Calculated properties

Formula, Symmetry, Case, Functional, Remark, Log10 of the solubility in C atoms per host atom (100 °C), Log10 of the solubility in C atoms per host atom (400 °C), Log10 of the solubility in C atoms per host atom (800 °C)
TiSi (titanium monosilicide), Pnma, "C_i defect, in equilibrium with CH4 and H2 at 1 bar each, compound phases excluded", r²SCAN+rVV10 on rescaled r²SCAN geometries, not checked against measurements, -28.3, -13.3, -6.1
Nb, Im-3m, "C trapped at a vacancy, vacancies in equilibrium, under 1 bar each of CH4 and H2, if no compound forms", PBEsol on rescaled r²SCAN geometries, not checked against measurements, -28.2, -12.7, -5.3
CuAl2 (copper dialuminide), I4/mcm, "C_i defect, in equilibrium with CH4 and H2 at 1 bar each, compound phases excluded", r2SCAN, not checked against measurements, -23.1, -10.7, -4.7
Rh (metallic rhodium), Fm-3m, "C_i defect, in equilibrium with CH4 and H2 at 1 bar each, compound phases excluded", RPBE on rescaled r²SCAN geometries, the same calculation in r2SCAN missed its lab check on heats of solution, -19.5, -8.5, -3.2